Computed values

Si (Fd-3m, no. 227), tantalum interstitial at the Lomer edge dislocation, Burgers vector 1/2⟨110⟩, line along ⟨110⟩, glide plane (001), core structure: 5/7 ring, one defect per 15.4 Å of line | HSE06 on r²SCAN geometries (remark: not checked against measurements; the crystal between the cell's cores is strongly sheared) | charge transition level ε(0/-1) in the bulk, relative to the VBM: 0.98 eV
GaAs (F-43m, no. 216), substitutional S on the As site at the Ga-core undissociated 60° dislocation, Burgers vector 1/2⟨110⟩, line along ⟨110⟩, glide plane (111), core structure: glide set, with a 5/7 ring and a single period, one defect per 16.0 Å of line | DFT-r2SCAN (remark: not checked against measurements; includes the potential of a charged line, which depends on the cell) | (+1/-1) transition level above the bulk valence band maximum for the defect at the dislocation core: 0.55 eV
SiC (P63mc, no. 186), C self-interstitial at the C-core basal 90° Shockley partial, 4H polytype, Burgers vector 1/3⟨1-100⟩, line along ⟨11-20⟩, glide plane (0001), core structure: glide set, with the double-period reconstruction, one defect per 12.3 Å of line | DFT-r2SCAN (remark: not checked against measurements) | (0/-1) transition level above the bulk valence band maximum for the defect at the dislocation core: 1.69 eV | charge transition level ε(+2/+1) in the bulk, relative to the VBM: 0.63 eV | charge transition level ε(+1/0) in the bulk, relative to the VBM: 1.13 eV | charge transition level ε(0/-1) in the bulk, relative to the VBM: 2.22 eV | charge transition level ε(-1/-2) in the bulk, relative to the VBM: 2.32 eV